| Formula | Case | Theory | Remark | Result |
|---|---|---|---|---|
| reaction of WO2Cl2 with Si2Cl6 to form WO2(SiCl3)Cl and SiCl4 in the gas phase | - | ωB97M-V//ωB97X-D3(BJ) | not checked against measurements | activation enthalpy at 298 K (from separated reactants, singlet path) 229.4 kJ/mol |
| O-vacancy defect near the interface between SiO2 and Si(111) | 2-coordinated site (all Si) in amorphous SiO2, 3.3 Å away from interface 1 | HSE06 | one site in one model | net spin moment (charge state 0) 0.00 μB; shortest distance across the vacancy, Si-Si (charge state 0) 2.38 Å |